Simulation summary

When Sc$_3$TiN$_4$ in Pm$\bar{3}$m, No. 221 is calculated with DFT-r2SCAN, the shear modulus (VRH average) is 184.9 GPa, the Young's modulus E in the Hill approximation is 438.3 GPa, the C$_{11}$ is 473.5 GPa, the C$_{12}$ is 111.1 GPa and the C$_{44}$ is 187.5 GPa.
We ran PET-MAD-S 1.6 (machine-learned potential) on Rb2Cs2PBr in R-3m (on the lattice of Rb2Cs2PCl) and found that its shear modulus (VRH average) is 4.90 GPa, its Young's modulus E in the Hill approximation is 13.04 GPa, its C$_{11}$ is 23.29 GPa, its C$_{12}$ is 10.94 GPa, its C$_{13}$ is 9.72 GPa and its C$_{33}$ is 14.03 GPa.
When arsenic(V) chloride in P2$_1$/c, No. 14 is calculated with PBE+D3(BJ), the shear modulus (VRH average) is 2.63 GPa, the Young's modulus E in the Hill approximation is 6.87 GPa and the ν (Hill average) is 0.308.
When ordered Ba$_{0.5}$Sr$_{0.5}$NbO$_3$ in Fm$\bar{3}$m, No. 225 is calculated with MACE-MPA-0 (machine-learned potential), the shear modulus (VRH average) is 72.61 GPa, the Young's modulus E in the Hill approximation is 189.6 GPa, the ν (Hill average) is 0.306, the longitudinal wave velocity of the polycrystalline aggregate is 6.553 km s⁻¹, the transverse wave speed c$_T$ in a polycrystalline solid is 3.468 km s⁻¹ and the Debye temperature (elastic) is 479.6 K.
We ran PET-MAD-S 1.6+D3(BJ) (machine-learned potential) on In6AlAs7 in R3m and found that its shear modulus (VRH average) is 25.84 GPa, its Young's modulus E in the Hill approximation is 67.76 GPa, its C$_{11}$ is 100.1 GPa, its C$_{12}$ is 43.06 GPa, its C$_{13}$ is 35.20 GPa and its C$_{33}$ is 111.1 GPa.
We ran DFT-PBE on strontium zirconium trioxide in Pm$\bar{3}$m, No. 221 (on the lattice of SrRuO3) and found that its shear modulus (VRH average) is 124.0 GPa, its Young's modulus E in the Hill approximation is 324.7 GPa, its C$_{11}$ is 576.3 GPa, its C$_{12}$ is 136.6 GPa and its C$_{44}$ is 82.92 GPa. When unstrained SrZrO3 (perovskite, Pnma) is measured, the Young's modulus is 170 GPa.
When ZnHfTa2O8 in P2 is calculated with MACE-MPA-0 (machine-learned potential), the shear modulus (VRH average) is 61.89 GPa, the Young's modulus E in the Hill approximation is 164.5 GPa, the ν (Hill average) is 0.329, the longitudinal wave velocity of the polycrystalline aggregate is 5.350 km s⁻¹, the transverse wave speed c$_T$ in a polycrystalline solid is 2.700 km s⁻¹ and the Debye temperature (elastic) is 394.1 K.
We ran MACE-MPA-0 (machine-learned potential) on ZrNbSiN in R3m and found that its shear modulus (VRH average) is 46.20 GPa, its Young's modulus E in the Hill approximation is 123.2 GPa, its C$_{11}$ is 225.5 GPa, its C$_{12}$ is 110.2 GPa, its C$_{13}$ is 102.8 GPa and its C$_{33}$ is 115.5 GPa.